Q: What does GGA-PBEsol give for vacancy-compensated Mg-doped Pca2₁ ZrO2, Mg on 3.12% of cation sites and vacancies on 1.56% of O sites (Zr31MgO63 SQS (one configuration), (111) film, in-plane strain -1% biaxial, single domain, long axis labelled 1, polarization axis labelled 3 with its sense taken from the fluorite parent) (remark: not checked against measurements)?
A: The piezoelectric coefficient e33 is -1.61 C m⁻², the piezoelectric coefficient e31 is -1.21 C m⁻², the piezoelectric coefficient e32 is -1.76 C m⁻², the piezoelectric coefficient e15 is -0.21 C m⁻² and the piezoelectric coefficient e24 is 0.75 C m⁻².

Q: What does HSE06-D3(BJ)//r2SCAN+rVV10 give for the reaction O-H* + MoOCl4 → O-MoOCl3* + HCl at a full inhibitor layer of bis(dimethylamino)dimethylsilane (bound by SiMe2(NMe2)2 + H* → SiC4H12N* + C2H7N; 2.1 per nm²), less one molecule per cell, on amorphous SiO2 with 4.1 OH per nm² (1.45 nm² cell) (remark: not checked against measurements; its electronic state is in doubt; one patch of a glass that a learned potential made; the adsorbed precursor is ionized, so this holds only at about one per cell; the reference layer relaxed to a lower form; the slab has a lower form)?
A: The activation barrier from the adsorbed state is 1.07 eV.

Task: estimate the B3LYP-D4/C-PCM with no outer waters result for [Fe(C2HO4)(H2O)5]²⁺ in aqueous solution (octahedral, sextet, ligand bound by 1 carboxyl O, protonated at carboxyl O; ligand, in any protonation state: oxalate).
Answer: highest harmonic vibrational frequency 3800 cm^-1

Q: What does scalar-relativistic CCSD(T) give for an isolated pair of neutral Ti and Sb atoms (lowest electronic state found, relative to the separate atoms) (remark: not checked against measurements)?
A: The interaction energy at a separation of 0.7 Å is 612.8 eV, the interaction energy at a separation of 0.8 Å is 381.5 eV, the interaction energy at a separation of 0.9 Å is 250.4 eV, the interaction energy at a separation of 1 Å is 168.6 eV, the interaction energy at a separation of 1.1 Å is 113.8 eV and the interaction energy at a separation of 1.2 Å is 75.97 eV.

Q: What does HSE06 (relaxed in HSE06) give for the F_O defect in a-In-Zn-O (In/Zn = 5/1) (O site with O–In bonds of 2.04, 2.06 and 2.08 Å before defect formation, ε_F at the CBM, μ = ½E(F2) and ½E(O2)) (remark: a learned potential made the glass; not checked against measurements; one site in one model; a lower form of another sort isn't counted)?
A: The formation energy at charge +1 is -1.52 eV.

Q: What does r2SCAN ΔSCF give for the C(O)–V(O) complex in HZO [Pc] (polar orthorhombic phase, Hf and Zr in alternate (001) planes, charge -2, on the O site with 2 Hf at 2.13 to 2.25 Å and 2 Zr at 2.13 to 2.26 Å and the O site with 2 Hf at 2.12 to 2.24 Å and 2 Zr at 2.15 to 2.26 Å, atom: C with 2 Zr at 2.09 to 2.10 Å, 2 Hf at 2.12 to 2.19 Å and 2 O at 2.65 to 2.70 Å, part of the defect) (remark: such values missed their lab check)?
A: The C 1s core-level shift with respect to C_O in the -2 charge state is 0.10 eV, the initial-state contribution to the C 1s core-level shift relative to substitutional C on the O site in charge state -2 is 0.15 eV and the final-state contribution to the C 1s core-level shift relative to C on the O site in charge state -2 is -0.05 eV.

Task: estimate the ωB97M-V/SMD//B3LYP-D4 result for the aqueous cleavage of the Si-O bond of Si(CH3)2(OH)-OSi(OH)3 (a cluster model of a low-k organosilicate) by HF with H3O⁺ (3 further explicit waters, etchant at 1 mol/L, its parts already together, direct path with no adduct) (remark: this method missed its lab check; a lower path may exist).
Answer: Gibbs energy of activation at 25 °C taken as the largest increase from the reactants or any preceding minimum 77.2 kJ mol⁻¹ and log10 of the per-bond transition state theory rate in s⁻¹ at 25 °C with 1 M preformed etchant complex -0.7

Task: estimate the HSE06-D3(BJ)//r2SCAN+rVV10 result for WF6 adsorbed on a full inhibitor layer of acetic acid (bound by AcOH + OH* → C2H3O2* + H2O; 5.4 per nm²), less one molecule per cell, on amorphous Al2O3 surface with an OH density of 7.2 nm⁻² (A = 1.11 nm² per cell) (remark: not checked against measurements; one patch of a glass that a learned potential made; the reference layer relaxed to a lower form; the slab has a lower form).
Answer: molecular adsorption energy (negative if bound) -0.58 eV

Q: What does HSE06 at r2SCAN's lattice give for C on O's site next to W on Hf's site in monoclinic HfO2 [P21/c] (charge 0, at a 3-fold site of O, C1 symmetry, local vibrational mode: the only one, mainly a stretch of W-C) (remark: its lab check passed, but had no case like this)?
A: The vibrational frequency in the harmonic approximation is 1145 cm^-1.

Task: estimate the PBEsol on rescaled r2SCAN geometries result for a free-standing 1.07 nm thick (001) film of TiSi2 [Fddd] (with a the shortest axis and c the longest, 5 atomic layers, with 5.1 H atoms/nm² adsorbed in an ordered layer on the top face, 300 K, current along [1-10]) (remark: not checked against measurements).
Answer: ballistic conductance per unit width at E − E_F = -0.2 eV 5.69 G₀/nm, ballistic conductance per unit width at E − E_F = -0.1 eV 4.97 G₀/nm, ballistic conductance per unit width at E − E_F = +0.1 eV 4.87 G₀/nm and ballistic conductance per unit width at E − E_F = +0.2 eV 6.26 G₀/nm

Q: What does optB88-vdW//rev-vdW-DF2 give for H2* dissociation to 2 H* on Ir(111) pre-covered with 13.6 F atoms/nm² (in-plane cell area 1.03 nm²) (remark: the same calculation in rev-vdW-DF2 missed its lab check on clean surfaces' barriers)?
A: The reaction barrier measured from the adsorbed reactant is 0.32 eV, the transition-state energy relative to the separately adsorbed products is 0.36 eV and the transition-state energy referenced to the vapour-phase reactant is -0.46 eV.

Q: What does LAK + defect scattering theory give for a V(Al) center in Al5Mo [R-3c] (Al 18e site) (remark: not checked against measurements; may not be converged with the cell's size)?
A: The direction-averaged residual resistivity per atomic percent in the dilute limit is 11.3 μΩ cm per at.%.

Task: estimate the scalar-relativistic LDA result for an isolated pair of neutral S and Re atoms (lowest electronic state found, relative to the separate atoms) (remark: not checked against measurements; lacks spin-orbit coupling, which matters here).
Answer: interaction energy at a separation of 1.6 Å 0.854 eV, interaction energy at a separation of 1.8 Å -3.904 eV and interaction energy at a separation of 2 Å -5.256 eV

Task: estimate the optB88-vdW//r2SCAN+rVV10 result for the reaction Mo(cht)(CO)3 → Mo(cht)(CO)3* (between the inhibitors; Mo(cht)(CO)3 = tricarbonyl(cycloheptatriene)molybdenum) at a full inhibitor layer of ethanol (bound by EtOH → C2H5O* + ½ H2; 5.9 per nm²), less one molecule per cell, on clean (110) surface of molybdenum (A = 1.54 nm² per cell) (remark: not checked against measurements; the inhibitors move aside, over an unknown barrier; the reference layer relaxed to a lower form).
Answer: final-state energy with products adsorbed, relative to reactants at infinite separation -3.46 eV

Task: estimate the ωB97M-V//ωB97X-D3(BJ) result for loss of neutral CO from Mo(CO)2(N2)⁻ to form Mo(CO)(N2)⁻ in the gas phase (remark: not checked against measurements; the double hybrid and the other functionals disagree; a ground state's spin is unsure; spin-contaminated).
Answer: dissociation energy (T = 0 K) 2.24 eV

Task: estimate the r2SCAN+rVV10 result for wurtzite Al0.75Sc0.25N doped with 8.33% B on the cation sites ((0001) film, 0% biaxial strain, one Al32Sc12B4N48 SQS, lowest-barrier unconstrained switching path found, 48 f.u.).
Answer: transition-state volume per cation 21.86 Å3, c/a ratio at the saddle point 1.532 and computed band gap E_g (at the transition state) 2.9 eV

Q: What does DD-PBE0 on HSE06 geometries give for Al on Ga's site next to a vacancy of Ga in β-Ga2O3 [C2/m] (charge -1, spin 1, on the Ga site with 4 O at a mean 1.84 Å and the Ga site with 4 O at a mean 1.84 Å, about C2h symmetry, nucleus: O with 2 Ga at 1.97 Å, with the most spin, mean of 2 alike)?
A: The ¹⁷O A_iso is -24.5 MHz, the ¹⁷O anisotropic hfi parameter (A∥ − a)/2 is -67.9 MHz, the ¹⁷O nuclear quadrupole coupling e²Qq/h is -14.7 MHz and the Voronoi spin population of the atom is 0.935 electrons.

Task: estimate the r2SCAN+rVV10//rev-vdW-DF2 result for the reaction (Cp)* → cyclo[CCHCHCHCH]* + H* on Si-terminated IrSi(011) (axes b < a < c) (remark: not checked against measurements).
Answer: reaction energy at infinite separation of the adsorbed species 0.12 eV

Task: estimate the PBE0-D3(BJ)//ωB97X-D3(BJ) result for the gas-phase dissociation CrOCl4 → CrCl4 + O (remark: not checked against measurements).
Answer: BDE at 0 K 1.94 eV

Task: estimate the harmonic transition-state theory on rev-vdW-DF2 result for the surface reaction CH3C(CH2)NC_ads → CH2C(CH2)NC_ads + H_ads on NiSi(111), Ni/Si termination (remark: this method missed its lab check on barriers; the barrier may be far too high, as the path may not begin at the reactant's lowest pose).
Answer: log₁₀(k_−1/s⁻¹), reverse step, per site with θ = 1 for each reacting adsorbate, T = 300 °C 2.9

Task: estimate the HSE06 on r2SCAN geometries result for a Ga atom (bonded to 4 O; 3.77 Å from the defect) at interstitial H (charge -1; as H on metal; nearest metals In at 1.8 Å, Zn at 2.0 Å, In at 2.8 Å, Ga at 2.9 Å and Zn at 3.2 Å) in amorphous In-Ga-Zn oxide (In:Ga:Zn = 1:3:2) (remark: such values missed their lab check; a learned potential made the glass; usually not the lowest form at this charge).
Answer: gallium-71 quadrupolar coupling C_Q 21.1 MHz

Q: What does ωB97X-D3(BJ) give for the transition state of the gas-phase protolysis Ir(acac)(CO)2 + H2O2 → Ir(OOH)(CO)2 + Hacac (singlet path; Hacac: acetylacetone (enol), acac: acetylacetonate)?
A: The H-O distance (forming bond) is 1.33 Å and the H–O Mayer bond order (forming bond) is 0.36.

Q: What does GGA-PBEsol give for Ruddlesden-Popper Sr2TiO4 ((001) film at +0.5% biaxial strain, space group I4/mmm, the ideal Ruddlesden-Popper cell's axes a ≤ b, single domain at 0 K and fixed strain) (remark: the same calculation in r2SCAN+rVV10 missed its lab check)?
A: The mean static relative permittivity is 85.0, the static ε_r perpendicular to the film surface is 19.3, the static κ along the a axis is 118, the static permittivity in the b direction is 118 and the static permittivity parallel to the c axis is 19.3.

Task: estimate the ωB97M-V/SMD//B3LYP-D4 result for the aqueous cleavage of the Si-O bond of SiF3-OSi(CH3)3 (a cluster model of a silylated oxide or low-k film) by HF2⁻ (3 further explicit waters, etchant at 1 mol/L, an alternative to the lowest path found, associative path) (remark: this method missed its lab check; rough, as a constrained structure stands in for a saddle).
Answer: Gibbs energy of activation at 25 °C taken as the largest increase from the reactants or any preceding minimum 30.1 kJ mol⁻¹